Calculations on inverse spinel NFO in Imma with HSE06+D3 (remark: D3 may have made this false; in the model cell's axes, which needn't be the real crystal's) yield an elastic constant C11 of 337 GPa, an elastic constant C12 of 140 GPa, an elastic constant C13 of 163 GPa, an elastic constant C33 of 289 GPa, an elastic constant C44 of 88.8 GPa and an elastic constant C66 of 63.3 GPa. With rVV10, we obtain for BRe3 in Cmcm (remark: from a calculation that gave no moduli) an elastic constant C11 of 568 GPa, an elastic constant C12 of 249 GPa, an elastic constant C13 of 247 GPa, an elastic constant C33 of 522 GPa, an elastic constant C44 of -42.5 GPa and an elastic constant C66 of 226 GPa. Calculations on magnesium indium sulfide (MgIn2S4) in Imma with revTPSS (remark: in the model cell's axes, which needn't be the real crystal's) yield an elastic constant C11 of 119 GPa, an elastic constant C12 of 36.4 GPa, an elastic constant C13 of 61.4 GPa, an elastic constant C33 of 88.6 GPa, an elastic constant C44 of 37.9 GPa and an elastic constant C66 of 13.8 GPa. With r²SCAN0, we obtain for inverse spinel cobalt ferrite in Imma (remark: in the model cell's axes, which needn't be the real crystal's) an elastic constant C11 of 340 GPa, an elastic constant C12 of 130 GPa, an elastic constant C13 of 164 GPa, an elastic constant C33 of 292 GPa, an elastic constant C44 of 91.1 GPa and an elastic constant C66 of 60.7 GPa. With RPBE, we obtain for inverse spinel magnesium ferrite in Imma (remark: in the model cell's axes, which needn't be the real crystal's) an elastic constant C11 of 240 GPa, an elastic constant C12 of 81.5 GPa, an elastic constant C13 of 106 GPa, an elastic constant C33 of 223 GPa, an elastic constant C44 of 85.6 GPa and an elastic constant C66 of 51.1 GPa. Calculations on B21W5 in P6_3/m with r²SCAN+D3 (remark: in the model cell's axes, which needn't be the real crystal's) yield an elastic constant C11 of 653 GPa, an elastic constant C12 of 110 GPa, an elastic constant C13 of 150 GPa, an elastic constant C33 of 569 GPa, an elastic constant C44 of 278 GPa and an elastic constant C66 of 271 GPa.